Calculated properties

We ran ωB97M-V/SMD//B3LYP-D4 on the second intermediate in the aqueous cleavage of the Ge-Ge bond of Ge(GeH3)(OH)2-GeH3 (a cluster model of germanium) by F⁻ (no further explicit waters, etchant at 1 mol/L, associative path; at this point: with the bond broken and a new group on the center) and found that its IAO charge on the central Ge atom is 1.39 e, its IAO partial charge of the leaving germanium atom is -0.41 e and its Wiberg bond index of the newly formed Ge–F bond is 0.57.